Simulation summary

clean GaAs(001)-c(4×4)β surface, neutral Si atom on Ga's site, 1.28 nm² cell by HSE06-D3(BJ)//r2SCAN+rVV10 (remark: r2SCAN+rVV10 missed its lab check; its electronic state is in doubt) => segregation energy from the ninth atomic layer to the third atomic layer (negative if favourable) -0.91 eV, segregation energy from the ninth atomic layer to the fifth atomic layer (negative if favourable) -0.37 eV, segregation energy from the ninth atomic layer to the seventh atomic layer (negative if favourable) -0.20 eV
clean GaAs(001)-c(4×4)β surface, neutral Ge atom on Ga's site, 1.28 nm² cell by rev-vdW-DF2//r2SCAN+rVV10 (remark: r2SCAN+rVV10 missed its lab check) => segregation energy from the ninth atomic layer to the third atomic layer (negative if favourable) -0.51 eV, segregation energy from the ninth atomic layer to the fifth atomic layer (negative if favourable) -0.13 eV, segregation energy from the ninth atomic layer to the seventh atomic layer (negative if favourable) 0.02 eV